Calculations on the Ga$_{\mathrm{Si}}$ defect in 3C-SiC (sublattice concentration 1/16) with DFT-PBE (remark: doubtful) yield an average distance from the impurity site to the 4 nearest atoms of 2.037 Å.
With DFT-PBEsol, we obtain for the As$_{\mathrm{C}}$ defect in Si$_2$CGe in #160 (sublattice concentration 1/7) an average distance from the impurity site to the 4 nearest atoms of 2.462 Å.